First-principles data

compound  theory  remark  reaction barrier measured from the adsorbed reactant [eV]
dissociation of adsorbed CH₃CHC(O)CHCCHCHCH into adsorbed CH₃CHC(O)CHCCHCHC and H on Ru(0001)  optB88-vdW//rev-vdW-DF2  the same calculation in rev-vdW-DF2 missed its lab check  0.31
Rh(CH₂CHCHCH₂)(ads) → Rh(ads) + CH₂CHCHCH₂(ads) on Rh(211)  RPBE//rev-vdW-DF2  the saddle is mainly another motion than the bond's breaking  0.41
dissociation of adsorbed CHNH into adsorbed HCN and H on Mo(110)  optB88-vdW//rev-vdW-DF2  the same calculation in rev-vdW-DF2 missed its lab check  1.11
the reaction CH2CC(O)CHCCC* → CHCC(O)CHCCC* + H* on Ir(211)  rev-vdW-DF2  this method missed its lab check  0.87
SiH₂F* → SiH₂* + F* on the Si-terminated (101̄1) surface of hexagonal MoSi₂  r²SCAN+rVV10//rev-vdW-DF2  the same calculation in rev-vdW-DF2 missed its lab check; the surface itself rearranges; a pose with a barely broken bond is lower; further bonds break past the saddle  0.05
the reaction Ti(CH3)(Cp)* → Ti(Cp)* + CH3* on Si-terminated C49-TiSi2(021) (axes a < c < b)  rev-vdW-DF2  this method missed its lab check  0.31